First-principles data

LaRhPdP2 (100) surface [P4/nmm, no. 129], 8.4 Å film by r²SCAN+SOC → E_vac − EF 4.03 eV